| Compound | Symmetry | Case | Method | Remark | Result |
|---|---|---|---|---|---|
| orthorhombic Ti2N2S | Cmc21, No. 36 | - | HSE06 | - | mean atomic volume 18 Å3/atom |
| tetragonal IrMnSrP2 | I-4m2, No. 119 | - | MACE-MPA-0 (machine-learned potential) | - | lowest q = 0 optical phonon frequency ν_opt (minus sign if imaginary) 94.90 cm⁻¹ |
| CuAl2-type NiTa2 | - | - | MS0 | - | D(E) averaged from about 0.4 eV below to about 0.4 eV above EF 0.884 states/eV per atom |
| tetragonal CrRb2H5 | P4/mmm, No. 123 | cobalt-for-chromium substitution (Co_Cr), site fraction 1/4 | PBEsol+SOC | not the ground state | net spin magnetization integrated over the cell 9.008 μB; largest on-site spin moment 2.903 μB; magnitude of the largest atomic orbital magnetic moment 0.017 μB |
| cubic Pd2Mo3N | P4132, No. 213 | carbon-for-nitrogen substitution (C_N), site fraction 1/4 | r²SCAN | - | lattice constant a 6.832 Å; average distance from the impurity site to the 6 nearest atoms 2.142 Å; atomic volume change ΔΩ/Ω0 0.361 % |
| hexagonal V2CSi | P63/mmc, No. 194 | neutral missing silicon atom (Va_Si), pure-element reservoirs, 32-atom supercell | r²SCAN | - | formation energy 1.6 eV |
| full-Heusler Co2MnGe | - | indium-for-manganese substitution (In_Mn), site fraction 1/8 | PBEsol | - | substitutional energy 1.7 eV |
| orthorhombic CuPt3Ba2Ge4 | C222, No. 21 | nickel-for-platinum substitution (Ni_Pt) (4-fold site), site fraction 1/9 | optB88-vdW | - | D(E) averaged from about 0.4 eV below to about 0.4 eV above EF 0.518 states/eV per atom |
| ZrTi3Ge2 | I4mm | neutral N interstitial, 30-atom cell | WC | - | D(E) averaged from about 0.4 eV below to about 0.4 eV above EF 0.888 states/eV per atom |
| trigonal W4Cr3CN6 | P3m1, No. 156 | vanadium-for-tungsten substitution (site 3 of 4), doped with 25% vanadium | r²SCAN | - | D(E) averaged from about 0.4 eV below to about 0.4 eV above EF 0.608 states/eV per atom |
| VMoPt4Si6 | Pm | neutral Si vacancy (site 1 of 6), 24-atom cell, from the pure elements | r²SCAN | - | formation energy 2.7 eV |
| cubic Cu4AgU | F-43m, No. 216 | - | PBEsol | not the ground state | D(E) averaged from about 0.4 eV below to about 0.4 eV above EF 1.496 states/eV per atom; electron spin polarization in an energy window around EF 71.09 %; largest on-site spin moment 1.444 μB |
| rhombohedral CoIr3Ru3 (11-20) | R3m, No. 160 | t_film = 5.3 Å | PBEsol | - | D(E) averaged from about 0.2 eV below to about 0.2 eV above EF 1.306 states/eV per atom; electron spin polarization in an energy window around EF -10.35 %; largest on-site spin moment 1.736 μB |
| tetragonal ordered Cd0.25Hg0.25Zn0.5S | P-42m, No. 111 | aluminum-for-zinc substitution (Al_Zn), site fraction 1/8 | PET-OMat-S (machine-learned potential) | - | substitutional energy -0.5 eV |
| LaTaO4 | Cmc21 | Co substituting for Ta, 1 in 4 | HSE06 | - | calculated largest eigenvalue gap in the neighborhood of the Fermi level 2.092 eV; calculated energy separation between the highest filled and lowest empty states 2.092 eV; net spin magnetization integrated over the cell 2 μB; largest on-site spin moment 1.656 μB |
| tetragonal ordered Sn0.125Ge0.25Si0.625 | I-42m, No. 121 | neutral missing germanium atom (v_Ge), pure-element reservoirs, 32-atom supercell | PBEsol | - | formation energy 3.2 eV |